{"formula": "surface-fluorinated β-Ga2O3(010), 11.6 F nm⁻²", "case": "ligand transfer F* + AlCl(CH3)2 → Cl* + AlF(CH3)2, which hands Cl to a top Ga atom (originally bonded to 3 F and 2 O; already with 1 Cl in place of as many F), 1.37 nm² surface cell", "xc": "r2SCAN+rVV10", "remark": "the surface is metastable, as it has a lower form", "r(Cl-Ga) at the TS, bond formed [Å]": 2.27, "r(Al-F) at the TS, bond formed [Å]": 1.76, "aluminum-chlorine distance in the transition-state geometry, for the bond that breaks [Å]": 2.86, "lower bound on the imaginary frequency of the transition state [1/cm]": 154}